Calculated properties

Task: estimate the LAK ΔSCF on r2SCAN geometries result for a W atom (bonded to 1 O at 2.16 Å, 1 Si at 2.61 Å and 8 W at 2.65 to 3.25 Å; 2.0 Å from the defect's centre; in the electrode's outer plane) at an O vacancy (1.7 Å into the amorphous SiO2 from the electrode's outer plane) in a stack of W(110)/amorphous SiO2/W(110) with an excess of 1.8 O atoms nm⁻² (remark: atoms' shifts narrowly missed their lab check; one small model of the interface; the stack has a lower, rebuilt form).
Answer: W 4f7/2 BE (vs. EF, calibrated to one measured line) 31.05 eV and W 4f BE shift vs. the mean BE inside the defect-free electrode -0.13 eV

Task: estimate the RPBE result for a silicon dangling bond with two O back-bonds and one Si back-bond near the SiO2/Si(111) interface (1.4 Å into the amorphous SiO2 from interface 1, total charge 0, reaction: Si• + HCl → Si-Cl + H) (remark: one path at one site in one model; the released atom ends up bonded, not free; the start was held apart, and is no minimum; more than one step, with one saddle converged; the path dips below its start; not checked against measurements).
Answer: Ea,fwd 0.18 eV

Q: What does r2SCAN give for Mg at the Σ11 (332)[1-10] symmetric tilt grain boundary in fcc Al (substituting for Al 3.8 Å from the boundary plane, one solute atom per 1.12 nm²) (remark: this method missed its lab check)?
A: The E_seg relative to a substitutional site in bulk Al (negative if bound) is 0.02 eV.

Task: estimate the rev-vdW-DF2 result for an ordered monolayer of the carboxylic acid C12H22O2 (R-COOH → RCOO* + H*, R = undec-10-enyl, H* on a surface anion) on (001) face of bare monoclinic WO3 (1.84 molecules per nm², 1 per cell) (remark: this kind of calculation missed its lab check; such changes were mostly too negative; protons moved, so the layer isn't quite the equation's product).
Answer: change in work function after coating, taken as the vacuum-level step with band bending neglected -1.26 eV

Q: What does HSE06 give for Sn_{La} in hexagonal lanthana (charge -2, spin 1/2, about C1 symmetry, nucleus: La with 7 O at 2.32 to 2.81 Å, 4.03 Å from the atom with the most spin, mean of 2 alike) (remark: this charge is never the stable one; the isotropic part lacks core polarization)?
A: The A_iso(¹³⁹La) is 16.5 MHz and the b(¹³⁹La) (A∥ = a_iso + 2b) is 2.32 MHz.

Q: What does rev-vdW-DF2//r2SCAN+rVV10 give for the reaction La(tfac)2* + Cl* + Htfac(g) → La(tfac)3* + HCl(g) (tfac = trifluoroacetylacetonate) at a top La atom (originally bonded to 8 Cl) on LaCl3(10-10) slab (1.96 nm² cell) (remark: not checked against measurements)?
A: The reaction energy of ligand uptake is 0.20 eV.

Q: What does harmonic transition-state theory on rev-vdW-DF2 give for SiH4* dissociation into SiH3* and H* on the Si-terminated (112) surface of tetragonal WSi2 with 14.5 preadsorbed O atoms per nm² (1.24 nm² cell) (remark: this method missed its lab check on clean surfaces' barriers; the surface itself rearranges; the layer has a lower arrangement that the search missed; the barrier may be too high, as the path starts above the reactants' lowest state; the layer rearranges into a higher form than its reference, and a lower one may exist; may include a further rebuilding of the surface)?
A: The log₁₀ of the forward rate constant kf (s⁻¹) at 200 °C is -10.7, the log₁₀ of the forward rate constant kf (s⁻¹) at 300 °C is -6.7 and the log₁₀ of the forward rate constant kf (s⁻¹) at 400 °C is -4.0.

Task: estimate the PBEsol ΔSCF on HSE06 geometries result for an As atom (bonded to 2 Ga at 2.52 Å and 2 In at 2.58 to 2.66 Å; 3.0 Å from the defect's centre; 6.8 Å into the In0.5Ga0.5As from the interface) at interstitial H (charge +1; 9.0 Å into the In0.5Ga0.5As from the interface) in a stack of Al2O3 on the As-terminated In0.5Ga0.5As(001) surface (remark: atoms' shifts narrowly missed their lab check; one small model of the interface; the alloy is an ordered stand-in).
Answer: As 3d BE shift (reference: mean line position inside defect-free In0.5Ga0.5As) 0.30 eV, initial-state As 3d CLS vs. the mean line of the defect-free In0.5Ga0.5As interior 0.34 eV and contribution of final-state effects to the arsenic 3d XPS peak shift from the mean position inside the In0.5Ga0.5As without the defect -0.04 eV

Task: estimate the LAK on r2SCAN geometries result for an O atom (bonded to 4 In; 3.28 Å from the defect) at interstitial H (charge +1; as a hydroxyl; nearest metals In at 2.4 Å, In at 2.6 Å, In at 2.7 Å, In at 2.9 Å and In at 3.0 Å) in In2O3 in the amorphous phase (remark: such values missed their lab check; a learned potential made the glass).
Answer: ¹⁷O NMR quadrupolar coupling parameter C_Q 2.96 MHz

Q: What does HSE06 give for Al on Ge's site next to Ga on Ge's site in rutile GeO2 (P42/mnm) (in its lowest form at each charge) (remark: the pair may not be bound; not checked against measurements)?
A: The formation energy change ΔE_form at the VBM for defect charge -2 and a -1.5% hydrostatic change in cell volume is 93 meV, the formation energy change ΔE_form at the VBM for defect charge -2 and a +1.5% hydrostatic change in cell volume is -92 meV, the E_form(ε_biax = -2%) − E_form(ε_biax = 0), (001) plane, q = -2, EF = EV is 186 meV, the E_form(ε_biax = +2%) − E_form(ε_biax = 0), (001) plane, q = -2, EF = EV is -144 meV, the strain-induced shift in formation energy for charge state q = -2 with EF at the valence band maximum, uniaxial stress along [100], ε = -1% is 36 meV and the strain-induced shift in formation energy for charge state q = -2 with EF at the valence band maximum, uniaxial stress along [100], ε = +1% is -11 meV.

Task: estimate the harmonic transition-state theory on r2SCAN+rVV10//rev-vdW-DF2 result for H abstraction from adsorbed Rh(acac)3, giving Rh(CH3C(O)CHC(CH2)O)(acac)2* and H*, on rhodium(211) bearing an H precoverage of 10.1 nm⁻² (1.78 nm² cell, acac: acetylacetonate) (remark: the same calculation in rev-vdW-DF2 missed its lab check on clean surfaces' barriers; any barrier to entering the layer is left out; the slab's lower magnetic state isn't used; may be too fast, as any rise to the separated fragments isn't counted).
Answer: log10 of the reactive sticking probability at 300 °C, assuming no blocking by the layer 0.0

Q: What does HISS give for Ir_{Sn} in rutile stannic oxide (net spin 2 μB at charge +1 and 1 μB at charge 0) (remark: such values missed their lab check)?
A: The emission FWHM at 0 K for electron capture in charge state +1 is 0.52 eV and the photoluminescence linewidth at 0 K for recombination of a valence-band hole with the defect in charge state 0 is 0.51 eV.

Task: estimate the binary-encounter-Bethe (BEB) theory on G0W0 levels//ωB97X-D3(BJ) result for gaseous ZnEt(NHMe) (name: ethyl(methylamido)zinc) (remark: not checked against measurements).
Answer: σ_ion (total, electron impact, 70 eV) 14.8 Å², σ_ion (total, electron impact, 100 eV) 14.7 Å², σ_ion (total, electron impact, 200 eV) 12.2 Å², σ_ion (total, electron impact, 500 eV) 7.58 Å² and σ_ion (total, electron impact, 1000 eV) 4.75 Å²

Task: estimate the HSE06 result for the P_{Si}–Ti_{Si} center in beta-silicon nitride (charge 0, spin 1/2, about C1 symmetry, nucleus: Ti with 4 N at 1.91 to 1.98 Å, part of the defect and with the most spin) (remark: transition-metal guests' couplings missed their lab check; much of the isotropic part may be the PAW potential's error; the orbital term is left out, and may be large).
Answer: ⁴⁷Ti hyperfine matrix eigenvalue with the smallest absolute value 3.29 MHz, intermediate-magnitude principal value of the ⁴⁷Ti hyperfine tensor 38.1 MHz, principal value of A(⁴⁷Ti) with the largest magnitude 53.3 MHz and core-polarization (CP) term of the ⁴⁷Ti contact hyperfine interaction 51.8 MHz

Q: What does r2SCAN molecular dynamics give for one impact of a neutral 25 eV F atom on reconstructed F-terminated amorphous SiO2 (incident along the normal, on a line that passes 0.56 Å from F 1.4 Å below the top and 0.92 Å from Si 2.3 Å below the top, slab at 0 K, depths below the host's highest atom, negative above it) (remark: one trajectory, not a mean; a learned potential made the glass)?
A: The net potential-energy increase ΔEp after 41.7 fs is 6.77 eV, the net potential-energy increase ΔEp after 100.2 fs is 16.19 eV, the net potential-energy increase ΔEp after 143.5 fs is 12.05 eV, the net potential-energy increase ΔEp after 160.8 fs is 10.62 eV and the net potential-energy increase ΔEp after 220.7 fs is 10.75 eV.

Q: What does r2SCAN on HSE06 geometries give for the C_{O}–Cu_{i} center in sapphire (aluminum oxide) (charge 0, spin 1/2, about C1 symmetry, nucleus: Cu with 1 C at 1.91 Å, 5 O at 2.04 to 2.10 Å and 2 Al at 2.21 to 2.23 Å, part of the defect and with the most spin) (remark: transition-metal guests' couplings missed their lab check; the orbital term is left out, and may be large)?
A: The anisotropic part (A∥ − A_iso)/2 of the ⁶³Cu hyperfine interaction is 173 MHz.

Q: What does harmonic transition-state theory on rev-vdW-DF2 give for the reaction H2* + F* → HF* + H* on Ru(0001) precovered with 11.8 F per nm² (1.02 nm² cell) (remark: this method missed its lab check on clean surfaces' barriers; an adsorbed state may be short-lived)?
A: The log10(k_rev/s⁻¹) at 300 °C, per site at unit coverages is -2.5.

Q: What does PBE0-D3(BJ) on r2SCAN+rVV10 geometries give for the reaction Si-O + NH3 → Si-NH2 + H-O of one molecule with one Si-O bond in amorphous CaMgSi2O6 (at one 1.68 Å bond picked as typical, with the attacked Si bonded to 4 O, and the leaving O to 2 Si and 1 Ca at angles of 89° and 124° to the bond) (remark: barely checked against measurements; a learned potential made the glass; other bonds change too; probably about 0.2 eV too low, to judge by coupled cluster on molecules; the search is unsure in glasses with a metal; the highest of 2 saddles; includes a lasting rearrangement of the glass)?
A: The energy of the activated complex relative to the free gas and the bare glass is 2.09 eV.

Q: What does r2SCAN on r2SCAN+rVV10 geometries give for a C atom (bonded to H, 2 C and Ru; one of 4 alike) of intact adsorbed (2,4-dimethylpentadienyl)(ethylcyclopentadienyl)ruthenium on bare W(110) (coverage 0.88 per nm²) (remark: partly dissociated, with a bond stretched by over 18%)?
A: The Bader atomic charge q(C) in the electronic ground state is -0.09 e and the range of initial-state C 1s core-level shifts among like atoms (max − min) is 0.19 eV.

Q: What does RPBE//r2SCAN+rVV10 give for the etch step (*Ge)2(*GeH)Ge(OH) + HBr(g) → (*Ge)2(*GeH)GeBr + H2O(g) (HBr replacing OH) on Ge(100)-(2×1) fully covered by OH–Ge–Ge–H dimers, all oriented the same way within the row (at the Ge that starts bonded to O at 1.80, Ge at 2.44, Ge at 2.45 and Ge at 2.52 Å, whose 1.80 Å bond breaks, 1.28 nm² cell) (remark: r2SCAN+rVV10 missed its lab check on barriers; a higher saddle may lie on the way; the saddle covers only a later part of the step)?
A: The transition state energy ETS referenced to the free reactants is -0.27 eV and the effective activation energy Ea,eff (largest rise from any state to any subsequent state, desorption included) is 0.10 eV.

Task: estimate the r2SCAN+rVV10 result for polar orthorhombic (Pca21) HfO2 with In on 6.25% of the cation sites and compensating vacancies on 1.56% of the O sites ((001) film at -2% biaxial strain, one quasi-random Hf30In2O63 cell, uniform polarization reversal through the tetragonal structure).
Answer: V/N_cation at the transition state 32.35 Å³ and calculated Eg (at the transition state) 4.1 eV

Task: estimate the HSE06 result for the Si_{Hf}–V_{O} center in HfZrO4 (HZO) (Pc, no. 7) (polar orthorhombic phase, Hf and Zr in alternate (001) planes, charge +1, spin 1/2, on the O site with 2 Hf and 2 Zr at a mean 2.19 Å, about C1 symmetry, nucleus: O with 2 Hf at 2.14 to 2.20 Å and 2 Zr at 2.15 to 2.26 Å, 2.2 Å from the atom with the most spin) (remark: this charge is never the stable one).
Answer: smallest-magnitude principal value of the ¹⁷O hyperfine tensor -7.08 MHz, principal component of A(¹⁷O) with the second-largest magnitude -7.44 MHz, ¹⁷O HFC principal value Aii (greatest in magnitude) -18.3 MHz and core-polarization contribution to the ¹⁷O isotropic hyperfine coupling constant 1.84 MHz

Task: estimate the harmonic transition-state theory on RPBE//rev-vdW-DF2 result for the bond-breaking step MoO2F2* → MoOF2* + oxygen adatom on molybdenum (110) with a preadsorbed CH3 density of 7.1 nm⁻² (1.12 nm² cell) (remark: may be too fast, as any rise to the separated fragments isn't counted).
Answer: log₁₀ of the forward rate constant kf (s⁻¹) at 200 °C 5.3, log₁₀ of the forward rate constant kf (s⁻¹) at 300 °C 6.7, log₁₀ of the forward rate constant kf (s⁻¹) at 400 °C 7.7 and log10 of the reactive sticking probability at 300 °C, assuming no blocking by the layer -5.4

Task: estimate the HSE06 ΔSCF on r2SCAN geometries result for the Sr_{La}–V_{O} center in rhombohedral LAO (charge +1, atom: O with 2 Al at 1.86 to 1.95 Å, 3 La at 2.65 to 2.70 Å and 1 Sr at 2.78 Å, 2.6 Å from the defect) (remark: such values missed their lab check).
Answer: O 1s XPS chemical shift relative to the defect-free host 0.28 eV